First-principles data

At the PW6B95-D3(BJ)//ωB97X-D3(BJ) level, the product complex of the gas-phase ligand exchange MoH2Cp2 + BCl3 → MoHCp2Cl + BHCl2 (multiplicity: singlet) (remark: not checked against measurements) shows an enthalpy relative to the separated reactants at 298 K of -52.1 kJ/mol. At the HSE06-D3(BJ)//r²SCAN+rVV10 level, the etch step *Hf + *OH + HF(g) + H2O(g) → *Hf-F + H2O(g) + H2O(g) (HF turning OH into H2O, with H2O as the proton's relay) on HfO2(001) in the monoclinic phase, hydroxylated with 7.6 bridge-site OH per nm² (surface unit cell of 1.06 nm²) (remark: not checked against measurements) shows a coadsorption energy of the two molecules before reaction (negative = bound) of -1.48 eV, a reaction energy ΔE = E(separated products) − E(separated reactants) of 0.19 eV and a reaction energy to the adsorbed products, referenced to the separated reactants, excluding desorption of -1.58 eV. At the r2SCAN meta-GGA level, wurtzite GaN with Lu on 8.33% of the cation sites ((0001) film at +3% biaxial strain, one quasi-random Ga44Lu4N48 cell) (remark: not checked against measurements) shows a longitudinal acoustic velocity along c (open circuit) of 7.00 km/s. According to DFT-LDA, perovskite SrTiO3 with 1 Mg for Ti and 2 Nb for Ti in 4 formula units (lowest arrangement found, stress-free, space group P1, pseudocubic axes a ≤ b ≤ c) (remark: not checked against measurements) has a lattice parameter a of 3.910 Å, a b-axis length of 3.920 Å, a c-axis lattice constant of 3.929 Å, a V/f.u. of 60.23 Å^3, an average cation–anion–cation bond angle between linked octahedra of 164.0 ° and a largest cell-angle deviation Δθ_max from 90° of 0.2 °. According to r²SCAN+rVV10, wurtzite AlN co-doped with Ca (4.17% of cation sites) and Ta (2.08% of cation sites) (zero pressure, one Al45Ca2TaN48 SQS) has a static relative permittivity ε_r normal to c at constant strain of 8.16 and a static dielectric constant along c at fixed strain of 9.81. At the LAK on r²SCAN geometries level, an O atom (bonded to 1 In and 2 Ga; 3.01 Å from the defect) at an O vacancy holding one H (charge -1; as H on metal; the missing O was bonded to 1 In and 2 Ga; nearest metals Ga at 1.4 Å, In at 1.9 Å, Ga at 2.1 Å, In at 3.4 Å and Ga at 3.5 Å) in a-In–Ga–Zn–O with cation ratio In:Ga:Zn = 1:4:1 (remark: such values missed their lab check; a learned potential made the glass; metals trap two of the electrons, and in HSE06 such forms are almost never as stable as charge +1) shows a ¹⁷O quadrupole coupling C_Q (eQV_zz/h) of 4.03 MHz. At the HSE06 on r²SCAN+rVV10 geometries level, a free-standing (001) film of 6 cation layers cut from polar orthorhombic (Pca21) ZrO2 (polar axis c, 1×2 cell, with 3 × (OH⁻ added on the positive face and H⁺ added on the negative face) per 53 Å² cell) (remark: not checked against measurements; sensitive to the arrangement of H; the k-mesh can miss a band edge) shows an electron affinity from the bulk CBM at the positive polar surface of 2.51 eV and an electron affinity E_vac − E_C (bulk E_C, surface with negative bound polarization charge) of 1.94 eV. According to r²SCAN ΔSCF on r²SCAN+rVV10 geometries, an N atom (in C7H12HfNO; bonded to 2 C and Hf) of the adsorbed product of the step O-Hf(C5H5)(NMe2)2* + H2O → O-Hf(C5H5)(NMe2)(OH)* + HNMe2 (earlier: HfCp(NMe2)3 binds at O-H and loses NMe2 as HNMe2) on α-cristobalite SiO2(101) surface with 4.9 single silanol groups per nm² (0.61 nm⁻² coverage) (remark: its lab check passed, but had no case like this; the product may have lower forms) has a binding energy E_b of the nitrogen 1s level with respect to the vacuum level of the surface without adsorbates (calibrated to one measured line) of 403.48 eV. According to DD-PBE0 on r²SCAN geometries, an added molybdenum atom in amorphous SiO2 with OH/Si = 1/6 (charge state +2, E_F at midgap, averaged over the lowest-energy site of each cell) (remark: not checked against measurements; the glass is a bond-switching model; the glass settled further in some cells; this method may prefer other sites) has a solution energy referenced to the isolated Mo atom of -2.21 eV. At the rev-vdW-DF2//r²SCAN+rVV10 level, bis(ethylcyclopentadienyl)ruthenium adsorbed on a full inhibitor layer of hexamethyldisilazane (bound by SiMe3(NHSiMe3) → Si2C6H18N* + ½ H2; 1.7 per nm²), less one molecule per cell, on clean (100)-oriented TiN surface (1.78 nm² surface unit cell) (remark: not checked against measurements) shows a non-dissociative adsorption energy (negative if bound) of -1.16 eV. According to B3LYP-D4/C-PCM with no outer waters, the aqueous [Ta(O2)2(OH)2(H2O)]⁻ ion (distorted pentagonal bipyramidal, singlet, ligand bound by 4 O; ligand, in any protonation state: peroxide) has a distance from the most positive H to its bonded O atom of 0.971 Å, a zero-point vibrational energy (ZPVE) of 158.7 kJ/mol and a coordination number of tantalum of 7. At the r²SCAN molecular dynamics level, a recoiling Mg atom in MgO [Fm-3m] (bonded to 6 O, 184-atom cell at 0 K, kicked about 3° off [110], 43° from pointing at a bonded neighbour, on a line that passes 0.1 Å from the Mg atom 3.0 Å ahead) (remark: this method missed its lab check in oxides; the damage is inferred, as a replacement chain ran right across the periodic cell; from the kinematics of one head-on collision with a free atom) shows a threshold H ion energy for any lasting displacement damage of 224 eV, a threshold He ion energy for any lasting displacement damage of 70.4 eV, a threshold B ion energy for any lasting displacement damage of 40.1 eV, a threshold F ion energy for any lasting displacement damage of 34.7 eV, a threshold Ar ion energy for any lasting displacement damage of 36.4 eV and a threshold As ion energy for any lasting displacement damage of 46.2 eV. According to scalar-relativistic r²SCAN, an isolated pair of neutral He and As atoms (lowest electronic state found, relative to the separate atoms) (remark: not checked against measurements) has a potential energy of interaction with the atoms 0.3 Å apart of 553.9 eV, a potential energy of interaction with the atoms 0.35 Å apart of 384.5 eV, a potential energy of interaction with the atoms 0.4 Å apart of 279.1 eV, a potential energy of interaction with the atoms 0.45 Å apart of 209.1 eV, a potential energy of interaction with the atoms 0.5 Å apart of 159.5 eV and a potential energy of interaction with the atoms 0.6 Å apart of 94.67 eV. According to TASK, V_O near the SiO2/GaN interface on the polar faces of GaN (GaN(0001)/a-SiO2, Ga face, interface 1, 1.2 Å into a-SiO2, site coordinated by 1 Ga + 1 Si) (remark: one site in one model; a metastable level in HSE06; the same calculation in HSE06 missed its lab check) has a +2/+1 CTL relative to the GaN VBM of 1.99 eV and a +1/0 CTL relative to the GaN VBM of 1.45 eV. At the CCSD(T)//PBE0-D3(BJ) level, the gas-phase reaction GeCl3(NEtMe) → GeCl3(NHMe) + C2H4 (remark: not checked against measurements) shows an enthalpy of activation, ΔH‡, at T = 298 K for one step of 298.7 kJ/mol. According to r²SCAN + transition-state theory with a kT/h prefactor, a regular Al-O bond near the interface of amorphous Al2O3 on amorphous InGaZn4O7 (1.3 Å into the amorphous Al2O3 from interface 2, total charge 0, reaction: among the atoms of Al-O + HF, a step that breaks Ga-O, In-O, Zn-F, Zn-O, O-Al, O-H, Al-O and Al-O and forms In-O, Zn-O, O-Al, O-H, O-Al, Al-O, Al-F and Al-F) (remark: one path at one site in one model; a more direct path may be much lower; more than one step, with one saddle converged; not checked against measurements) has a decadic logarithm of the forward rate constant in 1/s, corrected for zero-point energy, at 125 °C of -9.6, a decadic logarithm of the forward rate constant in 1/s, corrected for zero-point energy, at 400 °C of -0.2, a log10 of the reverse-reaction rate per second with zero-point vibrational energy correction, 125 °C of -4.2 and a log10 of the reverse-reaction rate per second with zero-point vibrational energy correction, 400 °C of 3.0. At the PBE0-D3(BJ)//ωB97X-D3(BJ) level, the gas-phase dissociative electron attachment e⁻ + Ga(Me-amd) → Ga⁻ + Me-amd (Me-amd: N,N'-dimethylacetamidinato) (remark: not checked against measurements; an atom's spin-orbit lowering may be too small) shows a thermochemical onset at 0 K of 3.23 eV. At the B2GP-PLYP-D3(BJ)//ωB97X-D3(BJ) level, gaseous PMe2(NCO) (name: (isocyanato)dimethylphosphine) (remark: not checked against measurements) shows a vertical IE of 8.87 eV and an ionization energy (adiabatic) of 8.13 eV. According to r²SCAN+rVV10, polar orthorhombic (Pca21) HfO2 with Ti on 6.25% of the cation sites ((001) film at -1% biaxial strain, one quasi-random Hf30Ti2O64 cell, single domain, axis 1 the long one and 3 along the polarization as counted from fluorite) (remark: not checked against measurements) has a piezoelectric modulus e33 of -1.14 C m⁻², a piezoelectric modulus e31 of -1.52 C m⁻², a piezoelectric modulus e32 of -1.62 C m⁻², a piezoelectric modulus e15 of -0.21 C m⁻² and a piezoelectric modulus e24 of 0.76 C m⁻². At the HSE06 on r²SCAN geometries level, an O atom (bonded to 2 In and 2 Zn; 2.90 Å from the defect) (the lower in coupling of 2 such) at an O vacancy holding two H (charge 0; as two H on metals; the missing O was bonded to 4 In; nearest metals In at 2.1 Å, In at 2.1 Å, In at 2.3 Å, In at 2.5 Å and In at 3.5 Å) in amorphous ternary oxide containing indium and zinc in a mole ratio of 1 to 1 (remark: such values missed their lab check; a learned potential made the glass; includes a lasting rearrangement of the glass) shows a ¹⁷O quadrupole coupling C_Q (eQV_zz/h) of -1.85 MHz. According to transition-state theory with Eckart tunneling on PW6B95-D3(BJ)//ωB97X-D3(BJ), the bimolecular gas-phase abstraction step H + SiH3N(CH3)2 → SiH2N(CH3)2 + H2 has a log10 k at 100 °C (high-pressure limit, k in cm³ molecule⁻¹ s⁻¹) of -10.9, a log10 k at 200 °C (high-pressure limit, k in cm³ molecule⁻¹ s⁻¹) of -10.8, a log10 k at 300 °C (high-pressure limit, k in cm³ molecule⁻¹ s⁻¹) of -10.7 and a log10 k at 400 °C (high-pressure limit, k in cm³ molecule⁻¹ s⁻¹) of -10.6. According to rev-vdW-DF2, the CHCN* fragmentation step giving CH* + CN* on an W(110) slab has a breaking C–C bond length in the transition state of 1.94 Å, a transition-state imaginary-mode wavenumber with immobile slab atoms, sign dropped of 376 cm^-1, a net atomic Bader charges summed over the adsorbate in the transition state of -2.08 e and a ZPE difference between transition state and initial state of -0.05 eV. At the ωB97M-V//PBE0-D3(BJ) level, the gas-phase reaction InH2(nPr) → InH2 + nPr (remark: not checked against measurements) shows a bond strength as the dissociation enthalpy at T = 298 K of 253.4 kJ/mol, a G(products) − G(reactants) at 298 K and 1 bar of 204 kJ/mol, a G(products) − G(reactants) at 500 K and 1 bar of 170 kJ/mol and a G(products) − G(reactants) at 700 K and 1 bar of 137 kJ/mol. According to r2SCAN meta-GGA, Al diffusion via vacancies in cubic TaC [Fm-3m, no. 225] (replacing carbon, with a carbon-site vacancy as its partner) (remark: not checked against measurements) has a vacancy–solute binding energy, positive for attraction of 0.17 eV. According to B2GP-PLYP-D3(BJ)//ωB97X-D3(BJ), the gas-phase dissociation P2H4 → PH2 + PH2 (parent molecule: diphosphane) (remark: not checked against measurements) has a bond dissociation energy at 0 K of 2.34 eV. At the optB88-vdW//rev-vdW-DF2 level, the reaction Co(acac)2* → Co(CH3C(O)CHC(CH2)O)(acac)* + H* on Co/Si-terminated CoSi(100) (acac: acetylacetonate) (remark: this method puts whole depositions too far uphill) shows a Δ_rE for separately adsorbed species of 0.37 eV. At the scalar-relativistic r²SCAN level, the Xe + Cs system (two neutral atoms in free space) (lowest-energy electronic state found) shows a highest occupied molecular orbital energy at a separation of 3.75 Å of -2.18 eV and a highest occupied molecular orbital energy at a separation of 4 Å of -2.20 eV. At the HSE06 on r²SCAN geometries level, an O atom (bonded to 1 In and 2 Ga at 1.80 to 2.08 Å) in InGaZnO4 (amorphous, low density, 5.53 g/cm³) (pristine, quenched model 7) (remark: such values missed their lab check; a learned potential made the glass) shows a ¹⁷O quadrupole coupling C_Q (eQV_zz/h) of 5.59 MHz. According to DFT (PBEsol), B2 CuPd [Pm-3m, no. 221] (remark: not checked against measurements) has a Fermi surface area (both spin channels included) of 35.4 Å⁻², a Fermi velocity averaged over the Fermi surface of 6.39 ×10⁵ m/s and a g(E_F), electronic density of states per atom at the Fermi level of 0.803 states/(eV atom). At the DD-RSH-CAM level, Ga replacing C (Ga_C) in 4H-SiC (2b site, CN = 4 (Si), d_avg = 1.88 Å) (remark: a charge may not be stable; this method missed its lab check) shows a triple donor level (2+/3+) above E_v of 0.16 eV and a triple donor level (2+/3+) below E_c of 3.18 eV. According to r²SCAN+rVV10 on rev-vdW-DF2 geometries, an ordered monolayer of the sulfonic acid C4H10O3S (R-SO3H → RSO3* + ½ H2, R = butyl) on bare Mo(110) (remark: this kind of calculation missed its lab check) has a molecular areal density of lowest energy per molecule (candidates 3.58, 4.09 and 4.77) of 4.77 molecules/nm². At the HSE06-D3(BJ)//r²SCAN+rVV10 level, the reaction [C4H9S]* + Ru(tmm)(CO)3 → [C4H9S]Ru(tmm)(CO)2* + CO (Ru(tmm)(CO)3 = tricarbonyl(trimethylenemethane)ruthenium) at a full inhibitor layer of butanethiol (bound by BuSH + OH* → C4H9S* + H2O; 3.1 per nm²) on amorphous Ta2O5 with 4.7 OH/nm² (1.27 nm² surface unit cell) (remark: not checked against measurements; an unconfirmed saddle; one patch of a glass that a learned potential made; the slab has a lower form) shows a transition-state energy referenced to the reactants at infinite separation of 1.26 eV and an energy barrier with respect to the adsorbed state of 1.94 eV.